PET-OMat-S (machine-learned potential) run on monoclinic ZrTiN [C2/m, monoclinic] (remark: without LO-TO splitting) finished: highest optical phonon frequency at Γ = 548 cm^-1
MACE-MPA-0 (machine-learned potential) run on tetragonal Ti2WAl [P4/mmm, tetragonal], Ga atom occupying an Al lattice site (GaAl), on 1 of 8 sublattice sites finished: energy of substitution = -0.20 eV
DFT-PBEsol run on rhombohedral TiZn6 [R-3m, rhombohedral], (0001) surface plane, film thickness 20.7 Å finished: vacuum work function = 3.97 eV
vdW-DF-cx run on cubic CoSeS [P213, cubic] finished: N(E) within ~0.4 eV of EF = 0.763 states/eV per atom
DFT-r2SCAN run on CuAl2-type FeGe2 finished: magnetic moment = 0.56 Bohr magnetons per atom
WC run on tetragonal CaIrAl4Si2 [P4/mmm, tetragonal] finished: N(E) within ~0.4 eV of EF = 0.226 states/eV per atom
DFT-r2SCAN run on orthorhombic Pt5PdGe2Si [Amm2, orthorhombic], (010) surface plane, film thickness 22.8 Å finished: surface energy γ = 1.33 J/m^2
DFT (LDA) run on rhombohedral ordered PbS0.2Te0.8 [R-3m, rhombohedral], (11-20) surface plane, film thickness 9.0 Å finished: ionisation energy = 5.03 eV
DFT-r2SCAN run on hexagonal YH3O3, (0001) surface plane, film thickness 5.2 Å finished: surface energy γ = 0.83 J/m^2
r2SCAN+rVV10 run on AgCu2SnSe4 [I-42m], neutral Sn vacancy, 32-atom cell, from the pure elements (remark: doubtful: it includes the strain energy of another functional's geometry) finished: E_f = 3.56 eV
DFT-r2SCAN run on tetragonal AmOCl [P4/nmm, tetragonal], neutral vacant O site (VO), 24 atoms per supercell (remark: doubtful) finished: N(E) within ~0.4 eV of EF = 0.864 states/eV per atom, spin polarization P close to the Fermi level = 100 %
HISS run on tetragonal Ta2CrB2 [P4/mbm, tetragonal], Mn atom occupying a Cr lattice site (MnCr), on 1 of 6 sublattice sites finished: N(E) within ~0.4 eV of EF = 0.136 states/eV per atom
PET-OMat-S (machine-learned potential) run on orthorhombic Sc2Ga3AlN6 [Cmmm, orthorhombic], (010) surface plane, film thickness 6.4 Å finished: surface energy γ = 0.76 J/m^2
BEEF-vdW run on cubic IrRhZnSi [F-43m, cubic], (110) surface plane, film thickness 4.2 Å finished: vacuum work function = 5.09 eV
PBEsol+DMFT run on Sr3Cr2O8 [R-3m], neutral Cr vacancy, 26-atom cell finished: largest local d moment surviving at long times in the paramagnet = 1.655 μB, max. instantaneous d moment = 2.158 μB
SG4 run on tetragonal CaPd2GeSi [I4mm, tetragonal], Sn atom occupying a Si lattice site (SnSi), on 1 of 5 sublattice sites finished: energy of substitution = 0.59 eV
DFT-PBEsol run on tetragonal Nb2MoZn [P4/mmm, tetragonal], Ti atom occupying a Nb lattice site (TiNb), on 1 of 16 sublattice sites finished: N(E) within ~0.4 eV of EF = 0.570 states/eV per atom
DFT-PBEsol run on monoclinic Rb2TaF2Br4 [C2/m, monoclinic] finished: volume per atom = 29.2 Å³ per atom
mBEEF run on CrNiP [P-62m], neutral Ni-on-Cr antisite, 27-atom cell, from the pure elements (remark: doubtful: it includes the strain energy of another functional's geometry) finished: E_f = 0.17 eV
MS1 run on Hf6CuGa2 [P-62m], Ge substituting for Ga, 1 in 6 finished: N(E) within ~0.4 eV of EF = 0.930 states/eV per atom
DFT-PBEsol run on rhombohedral RbAu3Si [R3, rhombohedral], neutral Au on the Si site (AuSi), 35 atoms per supercell, pure elements as reference finished: E_f = 1.46 eV
DFT-r2SCAN run on orthorhombic Ti2Ta2Pt4Al5Cu3 [Fmm2, orthorhombic] finished: mean bond length at the Cu site for 12-fold coordination = 2.749 Å
DFT-HSE06 run on orthorhombic Ga5AlSb6 [Pmm2, orthorhombic], neutral vacant Sb site (VSb) (site 1 of 4), 24 atoms per supercell, pure elements as reference (remark: doubtful: it includes the strain energy of another functional's geometry) finished: E_f = 3.39 eV
r2SCAN+D3(BJ)-ATM run on tetragonal Zr3GeO8 [I-42m, tetragonal], Re atom occupying a Zr lattice site (ReZr) (4-fold site), x_Re = 8.33% finished: total magnetic moment per cell = 1 μB
DFT-r2SCAN run on rhombohedral MnFe2Ni2 [R-3m, rhombohedral], Ru atom occupying a Fe lattice site (RuFe), on 1 of 14 sublattice sites finished: lattice constant a = 4.114 Å, cell length c = 12.24 Å, average distance from the impurity site to the 8 nearest atoms = 2.520 Å, atomic volume change ΔΩ/Ω0 = 0.720 %
HISS run on SrSnS2 [Pmn21] finished: computed direct band gap = 1.065 eV, hole conductivity effective mass (directional harmonic mean) = 0.167 m_0
DFT-r2SCAN run on triclinic Sn2Si5CGe6 [P1, triclinic] finished: lattice constant a = 5.550 Å, unit-cell parameter b = 6.730 Å, cell length c = 8.775 Å
DFT-HSE06 run on tetragonal CaRuAsF [P4/nmm, tetragonal], (100) surface plane, film thickness 8.1 Å finished: computed E_gap = 0.00 eV
DFT-PBEsol run on Cd6STe5 [P3m1], P substituting for Te (site 1 of 5), 1 in 15 finished: computed highest occupied to lowest unoccupied eigenvalue gap = 0.000 eV
rev-vdW-DF2 run on Ga2TeSe [P63mc], sheet, 1 layer finished: CBM effective mass = 0.15 m_0
r2SCAN+SOC run on monoclinic BaSrGeS4 [P21/m, monoclinic], B atom occupying a Ge lattice site (BGe), x_B = 25% finished: computed maximum gap around the Fermi energy = 2.640 eV, computed highest occupied to lowest unoccupied eigenvalue gap = 0.000 eV
DFT-r2SCAN run on tetragonal Ba2CuSi2O7 [P-421m, tetragonal], N atom occupying an O lattice site (NO) (site 1 of 3), on 1 of 28 sublattice sites finished: total magnetic moment per cell = 5 μB, maximum atom-resolved spin moment = 0.706 μB